- m-zirconium dioxide, Cl_O-Nb_Zr complex, charge -1, spin 1/2, on the O site with 3 Zr at a mean 2.09 Å, about C1 symmetry, nucleus: Zr with 7 O at 2.06 to 2.30 Å, 3.4 Å from the atom with the most spin: DD-PBE0 on HSE06 geometries (remark: hardly checked against measurements for such a metal; the isotropic part is numerically unsure by about 3 MHz; the isotropic part lacks core polarization) isotropic ⁹¹Zr hyperfine coupling a -5.65 MHz